| Crystal | Space group | Functional | Remark | net magnetic moment μ [μB/atom] |
|---|---|---|---|---|
| GaFe₂Si | P4/mmm | DFT-r2SCAN | the magnetic order is undecided | 0.07 |